formula  case  functional  remark  log10 of the uptake rate on W(110) over that on Si3N4 (250 °C)  log10 of the uptake rate on W(110) over that on Si3N4 (400 °C)  log10 of the uptake rate on W(110) over that on Si3N4 (550 °C)
clean W(110) vs. a-Si3N4 bearing 4.3 NH2/nm² and 4.3 NH/nm²  initial uptake of MoCl5 after the inhibitor trimethoxy(phenyl)silane (100 Pa; a layer with a one-molecule gap in each cell wherever it stays), precursor partial pressure 10 Pa  transition-state theory on r2SCAN+rVV10 (no better than guessing on published processes)  this method missed its lab check on sticking probabilities; first steps on ideal surfaces, not a film's selectivity; one patch of a glass that a learned potential made; the slab has a lower form; this approach missed its lab check on selectivity; uptake on Si3N4 may be too high; uptake on W(110) may be too high  0.0  0.1  0.5